Task: estimate the HSE06 result for wurtzite GaN co-doped with Zn (4.17% of cation sites) and Ge (4.17% of cation sites) (fully relaxed, single Ga44Zn2Ge2N48 SQS, single domain) (remark: not checked against measurements).
Answer: e33 0.76 C/m², e31 -0.41 C/m², e15 -0.29 C/m² and thin-film piezoelectric stress constant e31,f (clamped) -0.60 C/m²

Q: What does r2SCAN give for the 12 non-hydroxyl O atoms (those within 4 Å of the defect) at interstitial H (charge +1; as a hydroxyl; nearest metals Ga at 2.3 Å, In at 2.5 Å, Ga at 2.5 Å, Zn at 2.6 Å and Ga at 2.7 Å) in amorphous InGaZnO4 quenched at 270 K/ps (remark: not checked against measurements; a learned potential made the glass; without the cell's charged background, about 0.2 eV higher per unit of positive charge)?
A: The average defect-induced change in the initial-state O 1s binding energy of the same atoms is 0.18 eV.

Task: estimate the PBEsol result for the band of the C-H stretch of CH bonded to C and Si (2 modes per cell) at the reacting site after the step C2H2(g) → C2H2* (at the two atoms of one dimer (bare Si and bare Si)) on Si(001)-2×1 with all other surface sites capped by H (supercell cross-section 2.4 nm²) (remark: not checked against measurements; the product may have lower forms).
Answer: IR intensity per cell from the dynamic dipole normal to the surface 10 km/mol

Task: estimate the optB86b-vdW on r2SCAN geometries result for Mn migration by the vacancy mechanism in TiC (space group Fm-3m) (on C's site, paired with a vacancy of C) (remark: not checked against measurements).
Answer: Eb(solute–vacancy), with Eb > 0 for attraction 0.10 eV

Task: estimate the r2SCAN + T-matrix and Boltzmann transport result for the point defect Ta_In in bixbyite In2O3 (space group Ia-3) (indium site of C2 point symmetry, charge q = +2, scattering from mobile carriers omitted, [defect] = 1 × 10²⁶ m⁻³) (remark: this method missed its lab check on dopants that give free carriers; the defect's scattering is probably a little low).
Answer: average inverse relaxation time for phonon-defect scattering at 0.5 THz 0.021 ns⁻¹, average inverse relaxation time for phonon-defect scattering at 1 THz 0.35 ns⁻¹, average inverse relaxation time for phonon-defect scattering at 1.5 THz 2.0 ns⁻¹, average inverse relaxation time for phonon-defect scattering at 2 THz 8.2 ns⁻¹, average inverse relaxation time for phonon-defect scattering at 3 THz 50 ns⁻¹ and average inverse relaxation time for phonon-defect scattering at 4 THz 58 ns⁻¹

Q: What does transition-state theory on rev-vdW-DF2//r2SCAN+rVV10 give for the reaction aniline → NHPh* + H* (by N-H scission) on aminated monoclinic HfO2(001), with 3.8 bridging NH2 and 3.8 bridging OH per nm² (1.06 nm² cell, gas at 10 Pa) (remark: this method missed its lab check on sticking probabilities; the product can fall back, so it assumes a further step that takes 1 s; the slab has a lower form; with estimated vibrations)?
A: The common logarithm of the net per-site reaction rate in s⁻¹ at 150 °C, competition from other reactions ignored is -9.7, the common logarithm of the net per-site reaction rate in s⁻¹ at 250 °C, competition from other reactions ignored is -10.5, the common logarithm of the net per-site reaction rate in s⁻¹ at 350 °C, competition from other reactions ignored is -11.0 and the common logarithm of the net per-site reaction rate in s⁻¹ at 450 °C, competition from other reactions ignored is -11.4.

Task: estimate the r2SCAN on HSE06 geometries result for O_i–Sn_Si in quartz (SiO2) (space group P3_221) (charge +2, spin 1, about C1 symmetry, nucleus: O with 1 O at 1.22 Å, part of the defect and with the most spin) (remark: in a test radical the isotropic part was over 25% off the all-electron value).
Answer: ¹⁷O hyperfine coupling (Axx + Ayy + Azz)/3 -60.6 MHz and A_dip(¹⁷O) (A∥ = A_iso + 2A_dip) 54.4 MHz

Q: What does r2SCAN+rVV10 give for the reaction RuO4 → RuO3* + O* at a full inhibitor layer of thiophene (bound by thiophene → C4H4S*; 2.5 per nm²) on Ru (0001), bare (simulation cell cross-section 1.57 nm²) (remark: an unconfirmed saddle)?
A: The reacting Ru-O distance at the transition state (shorter of two) is 1.97 Å and the larger reactive Ru-O separation at the transition state is 2.38 Å.